When CaHgSi2Zn (I-4m2) is calculated with LDA, the DOS within ~0.2 eV of E_F is 0.180 states/eV per atom.
We ran AM05 on alpha-AuTi (-1.5% equibiaxial strain in (110)) and found that its DOS within ~0.2 eV of E_F is 0.503 states/eV per atom, its Fermi-surface average of v_F is 4.064 10⁵ m/s, its strain energy is 8.190 meV per atom and its mean in-plane stress (negative in compression) is -5.530 GPa.
When rock-salt InSb (Fm-3m) is calculated with LDA, the DOS within ~0.2 eV of E_F is 0.601 states/eV per atom and the Fermi-surface average of v_F is 10.44 10⁵ m/s.
We ran SG4 on InSn2Te4 (P2/m) and found that its DOS within ~0.2 eV of E_F is 0.383 states/eV per atom.
We ran LAK on Al6CuPt (P-6m2) and found that its DOS within ~0.2 eV of E_F is 0.363 states/eV per atom.
We ran HSE06 on Ga4S2Se3 (C2/m) and found that its DOS within ~0.2 eV of E_F is 0.166 states/eV per atom.
We ran rev-vdW-DF2 on PtS4V (P2/m) (cell parameters taken from NbPtS4) and found that its DOS within ~0.2 eV of E_F is 0.440 states/eV per atom, its degree of spin polarisation around E_F is 84.27 % and its maximum local spin moment is 1.098 μ_B.
We ran WC on Ge2PtTi6 (P-62m) and found that its DOS within ~0.2 eV of E_F is 0.950 states/eV per atom.
When NbGe2 (I4/mmm) (+1.5% biaxial strain in the (001) plane, other dimensions held) is calculated with LDA, the DOS within ~0.2 eV of E_F is 0.339 states/eV per atom and the Fermi-surface average of v_F is 6.571 10⁵ m/s.
We ran LDA on Hf3PdSb2Zr3 (P-62m) and found that its DOS within ~0.2 eV of E_F is 0.674 states/eV per atom.
When LiTmNiSn (F-43m) is calculated with MS0, the DOS within ~0.2 eV of E_F is 2.161 states/eV per atom, the Fermi-surface average of v_F is 0.450 10⁵ m/s, the degree of spin polarisation around E_F is -93.76 % and the maximum local spin moment is 1.693 μ_B.
We ran HSE12 on Al5NiTaTi (P4/mmm) and found that its DOS within ~0.2 eV of E_F is 0.307 states/eV per atom, its degree of spin polarisation around E_F is -36.30 % and its maximum local spin moment is 1.256 μ_B.
We ran r²SCAN on Se2TaZr (P6_3/mmc) and found that its DOS within ~0.2 eV of E_F is 1.047 states/eV per atom, its modulus of rigidity (Hill average) is 34.22 GPa, its Young's modulus (Voigt–Reuss–Hill average) is 91.98 GPa, its c11 is 167.8 GPa, its c12 is 42.19 GPa and its c13 is 46.79 GPa.
When MnAl (P4/mmm) (+3% uniaxial strain along [110], other dimensions held) is calculated with OFR2, the DOS within ~0.2 eV of E_F is 0.515 states/eV per atom, the Fermi-surface average of v_F is 4.770 10⁵ m/s, the degree of spin polarisation around E_F is -39.76 %, the maximum local spin moment is 2.504 μ_B, the strain energy is 8.170 meV per atom and the axial stress under uniaxial loading (tensile positive) is 7.194 GPa. In experiments on unstrained MnAl (τ, P4/mmm), the ordered moment is 1.94 μB (for Mn).
When CeIrAl4Ga2 (P4/mmm) (+4.5% shear strain between [110] and [001]) is calculated with GGA-PBEsol, the DOS within ~0.2 eV of E_F is 0.909 states/eV per atom, the strain energy is 7.644 meV per atom and the shear stress τ is 3.021 GPa.
When Pd2CdIn5 (Amm2) (at 2 GPa) is calculated with r²SCAN, the DOS within ~0.2 eV of E_F is 0.300 states/eV per atom.
When ZnOsPd6 (P4/mmm) is calculated with HSE03, the DOS within ~0.2 eV of E_F is 0.518 states/eV per atom.
We ran optB88-vdW on SeZr3 (Cmcm) (cell parameters taken from Ti3Se) and found that its DOS within ~0.2 eV of E_F is 0.576 states/eV per atom.
When RhV (P4/mmm) (shear strain of +3.38% between the [110] and [001] directions) is calculated with GGA-PBEsol, the DOS within ~0.2 eV of E_F is 1.078 states/eV per atom, the Fermi-surface average of v_F is 4.401 10⁵ m/s, the strain energy is 6.587 meV per atom and the shear stress τ is 4.610 GPa.
When WPt3 (P4/mmm) is calculated with GGA-PBEsol, the DOS within ~0.2 eV of E_F is 0.722 states/eV per atom and the Fermi-surface average of v_F is 5.508 10⁵ m/s.
When HfZnZr4 (P4/mmm) is calculated with rMGGAC, the DOS within ~0.2 eV of E_F is 1.128 states/eV per atom.
When CRuY2Zn (P4/mmm) (+2% equibiaxial strain in (100)) is calculated with HSE06, the DOS within ~0.2 eV of E_F is 0.223 states/eV per atom, the strain energy is 15.81 meV per atom and the mean in-plane stress (negative in compression) is 6.401 GPa.
When Hf5Zn3 (P4/mmm) is calculated with LDA, the DOS within ~0.2 eV of E_F is 0.694 states/eV per atom.
We ran LDA on rock-salt CdTe (Fm-3m) (+1.5% biaxial strain in the (110) plane) and found that its DOS within ~0.2 eV of E_F is 0.513 states/eV per atom and its Fermi-surface average of v_F is 5.565 10⁵ m/s.